Calculated properties

## amorphous In-Ga oxide (In:Ga = 2:1), O atom (bonded to 3 In and 1 Ga; 2.74 Å from the defect) at an O vacancy holding one H (charge +1; as H on metal; the missing O was bonded to 4 In; nearest metals In at 2.0 Å, In at 2.2 Å, In at 2.3 Å, In at 2.6 Å and In at 3.6 Å)
HSE06 on r²SCAN geometries results
remark: such values missed their lab check; a learned potential made the glass
quadrupole coupling C_Q of ¹⁷O: 3.15 MHz

## a-In-Ga-O (cation ratio In:Ga = 1:1), O atom (bonded to 4 In at 2.16 to 2.27 Å), quenched, defect-free, sample ID 8
r2SCAN meta-GGA results
remark: such values missed their lab check; a learned potential made the glass
quadrupole coupling C_Q of ¹⁷O: 2.71 MHz
field-gradient asymmetry η: 0.31

## amorphous Ga-Zn oxide (Ga:Zn = 5:1), O atom (bonded to 2 Ga at 1.75 to 1.79 Å), defect-free, quenched sample 4
HSE06 on r²SCAN geometries results
remark: such values missed their lab check; a learned potential made the glass; the sign means little, as η is near 1
quadrupole coupling C_Q of ¹⁷O: 4.72 MHz

## a-In-Ga-O (cation ratio In:Ga = 1:2), O atom (bonded to 1 In and 2 Ga; 3.09 Å from the defect) at interstitial H (charge -1; as H on metal; nearest metals Ga at 1.5 Å, Ga at 2.8 Å, Ga at 3.0 Å, Ga at 3.3 Å and In at 3.4 Å)
r2SCAN meta-GGA results
remark: such values missed their lab check; a learned potential made the glass; usually not the lowest form at this charge
quadrupole coupling C_Q of ¹⁷O: 4.81 MHz
field-gradient asymmetry η: 0.32

## amorphous InGaZnO_x (In/Ga/Zn molar ratio 2/1/1), O atom (bonded to 4 In; 3.52 Å from the defect) at an O vacancy holding one H (charge +1; as H on metal; the missing O was bonded to 1 In and 2 Ga; nearest metals Ga at 1.7 Å, Ga at 2.2 Å, In at 2.3 Å, In at 3.0 Å and Zn at 3.4 Å)
r2SCAN meta-GGA results
remark: such values missed their lab check; a learned potential made the glass
quadrupole coupling C_Q of ¹⁷O: 2.20 MHz
field-gradient asymmetry η: 0.85

## amorphous InGaZnO_x (In/Ga/Zn molar ratio 2/3/1), O atom (bonded to 2 In and 2 Zn at 2.03 to 2.16 Å), quenched, defect-free, sample ID 7
HSE06 on r²SCAN geometries results
remark: such values missed their lab check; a learned potential made the glass
quadrupole coupling C_Q of ¹⁷O: 3.22 MHz

## amorphous InGaZnO_x (In/Ga/Zn molar ratio 3/1/2), O atom (bonded to 3 In and 1 Zn; 2.50 Å from the defect) at an O vacancy holding two H (charge +2; as one H on metal and a hydroxyl; the missing O was bonded to 1 In and 2 Zn; nearest metals Zn at 1.9 Å, Zn at 2.0 Å, In at 2.1 Å, In at 3.3 Å and Ga at 3.4 Å)
HSE06 on r²SCAN geometries results
remark: such values missed their lab check; a learned potential made the glass
quadrupole coupling C_Q of ¹⁷O: 2.99 MHz

## amorphous In-Zn oxide (In:Zn = 1:1), O atom (bonded to 4 In; 2.97 Å from the defect) at interstitial H (charge -1; as a hydroxyl; nearest metals Zn at 2.3 Å, Zn at 2.5 Å, In at 2.8 Å, Zn at 3.3 Å and In at 3.3 Å)
r2SCAN meta-GGA results
remark: such values missed their lab check; a learned potential made the glass; it may ionize in a larger cell; metals trap two of the electrons, and in HSE06 such forms are almost never as stable as charge +1
quadrupole coupling C_Q of ¹⁷O: -3.18 MHz
field-gradient asymmetry η: 0.54